DFT results

| compound | symmetry | system | functional | remark | result |
|---|---|---|---|---|---|
| L12 MnPt3 | Pm-3m, cubic | substitutional Fe on the Mn site (Fe_{Mn}), sublattice concentration 1/8 | DFT (PBEsol) | - | spin polarisation near the Fermi level 26.43 %; M_tot per cell 33.92 Bohr magnetons; largest on-site spin moment 3.807 Bohr magnetons |
| (100) Ag2CuInS4 surface | I-4, tetragonal | 5.6-Å-thick slab | DFT (LDA) | doubtful: it includes the strain energy of another functional's geometry | surface energy σ 0.58 J m-2 |
| LiRuO3 | R-3c, rhombohedral | - | DFT (PBEsol) | - | calculated band gap Eg 0.00 eV |
| Ca3Pd2As4 | C2/m, monoclinic | neutral As monovacancy (V_{As}) (next to 2 As and 1 Pd), 36-atom supercell | DFT (r2SCAN) | - | D(E) averaged from about 0.4 eV below to about 0.4 eV above EF 0.317 states/eV per atom |
| tetragonal BaMoO4 | - | substitutional Zr on the Mo site (Zr_{Mo}), sublattice concentration 1/4 | mTASK | - | M_tot per cell 1.999 Bohr magnetons; largest on-site spin moment 0.752 Bohr magnetons |
| (110) LaScGa2 surface | Fm-3m, cubic | 5.0-Å-thick slab | HISS | - | calculated band gap Eg 0.00 eV |
| V2Ni13 | P-1, triclinic | - | MEAM (force field) | - | lowest q = 0 optical phonon frequency ν_opt (minus sign if imaginary) 127.3 cm-1 |
| (11-20) LiBaAlF6 surface | P312, trigonal | 7.7-Å-thick slab | hybrid DFT (HSE06) | - | calculated smallest direct gap 7.811 eV |
| SrAg2SnS3Se | P1 | V substituting for Sn, 1 in 4 | DFT (r2SCAN) | - | cell parameter a 6.307 Å; length of lattice vector b 6.325 Å; c-axis length 6.349 Å; average distance from the dopant site to its 4 nearest neighbors 2.285 Å; volume change per atom -2.088 % |
| Pd2AuZn | P4/mmm, tetragonal | substitutional Hg on the Au site (Hg_{Au}), sublattice concentration 1/8 | r²SCAN+SOC | - | D(E) averaged from about 0.4 eV below to about 0.4 eV above EF 0.256 states/eV per atom |
| Hf4ZnN2S | P-6m2, hexagonal | substitutional C on the N site (C_{N}), sublattice concentration 1/8 | DFT (r2SCAN) | - | cell parameter a 3.276 Å; c-axis length 12.87 Å; average distance from the dopant site to its 6 nearest neighbors 2.257 Å; volume change per atom 0.495 % |
| WMo3S4Se4 | Imm2, orthorhombic | - | hybrid DFT (HSE06) | - | calculated maximum gap around the Fermi energy 1.493 eV; calculated E_gap (HOMO-LUMO) 1.493 eV |